Calculated properties

When Ga2Y4O9 (Pbcn) is calculated with HSE06, the theoretical least direct gap is 5.22 eV and the theoretical band gap with spin-orbit coupling is 5.22 eV. We ran HSE06 on BiMgCa2Sb (Cmc2_1) and found that its theoretical least direct gap is 1.09 eV, its theoretical band gap with spin-orbit coupling is 0.35 eV and its theoretical least direct gap with spin-orbit coupling is 0.80 eV.